We ran PBEsol on SrTiO$_{3}$ in the perovskite structure with 1 Nb and 1 N substituting for Ti and O, respectively, per 8 f.u. (most favorable arrangement found, cell and ions relaxed, space group P1, referred to pseudo-cubic axes a ≤ b ≤ c) (remark: not checked against measurements; omits the quantum motion that keeps real SrTiO3 non-polar; includes local shifts around the defects) and found that its polar displacement parallel to a averaged over titanium sites is 0.039 Å, its average polar displacement of Ti along b is 0.054 Å and its mean polar off-centring of titanium along the c axis is 0.093 Å. When the gas-phase addition of H$_{2}$O to MoOF$_{4}$ to form Mo(OH)$_{2}$F$_{4}$ is calculated with PBE0-D3(BJ)//ωB97X-D3(BJ) (remark: not checked against measurements), the reaction enthalpy ΔH$_{r}$ (298 K) is 36.3 kJ mol⁻¹. We ran PBEsol on r²SCAN+rVV10 geometries on Al in place of Hf paired with a vacancy of O at the 180° domain wall on (100) in polar orthorhombic (Pca21) HfO2 (with the tetragonal pattern reversed and the polar layers in register, charge +1, defect at (0, 0, 0) and (0.25, -0.25, 0.25) of the non-polar parent's cell, 3-fold O site, one defect per 51 Å² of wall) (remark: not checked against measurements; the defect changes its form as the wall passes; a layer can be half reversed, so the wall's places are only nominal; the wall slides freely from some places; the wall is held partway through a step, so it depends on the defects' spacing; uncorrected for its images' field, which can attract the wall) and found that its defect binding energy at the domain wall, where positive values favour binding is 0.989 eV. We ran a collision-limit estimate on PBE0-D3(BJ) on the gas-phase reaction LaCp3(NHMe2) → LaCp3 + HNMe2 (remark: not checked against measurements) and found that its upper bound on log10(k∞/s⁻¹) at 200 °C is 9.7, its upper bound on log10(k∞/s⁻¹) at 300 °C is 11.2 and its upper bound on log10(k∞/s⁻¹) at 400 °C is 12.2. We ran RPBE on Ti_Si at the (011) twin boundary in C54 TiSi$_{2}$ (one antisite atom per 1.13 nm², with a the shortest axis and c the longest) (remark: not checked against measurements) and found that its solute segregation energy to the energetically preferred site from a substitutional site in bulk TiSi$_{2}$ (negative if bound) is -0.12 eV. When an O atom (bonded to 1 Ga and 2 Zn at 1.81 to 1.89 Å) in non-crystalline InGaZnO$_{4}$ formed by cooling at 3 kelvin per picosecond (no defects, quench #4) is calculated with LAK on r²SCAN geometries (remark: such values missed their lab check; a learned potential made the glass), the ¹⁷O quadrupole coupling C_Q (eQV_zz/h) is 4.14 MHz. We ran scalar-relativistic r²SCAN on the isolated neutral Nb–Te diatomic system (positive sign corresponds to δ+ on Te, lowest electronic state obtained) and found that its μ(R = 0.8 Å) is 0.28 D, its μ(R = 0.9 Å) is 0.52 D, its μ(R = 1 Å) is 0.73 D, its μ(R = 1.1 Å) is 0.79 D, its μ(R = 1.2 Å) is 0.51 D and its μ(R = 1.3 Å) is 1.19 D. When the gas-phase reaction InH3 → InH + H2 is calculated with ωB97M-V//PBE0-D3(BJ) (remark: not checked against measurements), the enthalpy of activation at 298 K (one step) is 230.2 kJ mol⁻¹, the ΔG‡ (298 K, 1 bar), one step is 226 kJ mol⁻¹, the ΔG‡ (500 K, 1 bar), one step is 223 kJ mol⁻¹ and the ΔG‡ (700 K, 1 bar), one step is 221 kJ mol⁻¹. We ran rev-vdW-DF2//r²SCAN+rVV10 on the etch reaction CaF2(s) + HBr(g) → CaFBr(g) + HF(g) of bulk CaF$_{2}$ crystal [Fm-3m] (remark: only r2SCAN+rVV10 has a lab check's verdict) and found that its overall reaction energy, normalized per atom removed is 3.87 eV. We ran LAK + Boltzmann transport with a constant mean free path on Hf2Cd [I4/mmm] (r2SCAN structure) (remark: the same calculation in r2SCAN missed its lab check; a component's sign depends on the scattering that is assumed) and found that its ordinary R$_{H}$ (B ∥ a, B → 0, 295 K) is 10.5 ×10⁻¹⁰ m³/C, its weak-field ordinary Hall constant at 295 K for a c-axis field (positive if hole-like) is -3.32 ×10⁻¹⁰ m³/C and its ordinary R$_{H}$ at 295 K (low-field limit, directional average, negative if electron-like) is 5.92 ×10⁻¹⁰ m³/C. When thermal atomic layer deposition of Ru on Ru(0001) from RuCl4 and (CH3)2NNH2, with RuCl4 dosed first (doses: 10 Pa for 2 s then 100 Pa for 10 s, with 5 s purges) is calculated with a mean-field microkinetic model on rev-vdW-DF2 (worse than guessing on published processes) (remark: this model missed its lab check; no growth of Ru; that may be false, as this functional puts deposition too far uphill), the net number of Ru atoms deposited per unit area per cycle at 100 °C is 0.00 atoms/nm² and the net number of Ru atoms deposited per unit area per cycle at 200 °C is 0.13 atoms/nm². When the reaction Rh(C2H4)2Cp(g) + AlCl3(g) + 2 H2(g) → RhAl(s) + CpH(g) + 2 C2H4(g) + 3 HCl(g) is calculated with rev-vdW-DF2 (remark: this method missed its lab check, putting depositions too far uphill), the electronic reaction energy ΔE$_{r}$ is 1.18 eV, the free energy change of the reaction at 200 °C, 1 bar of each gas is -0.34 eV, the free energy change of the reaction at 300 °C, 1 bar of each gas is -0.65 eV and the free energy change of the reaction at 400 °C, 1 bar of each gas is -0.95 eV.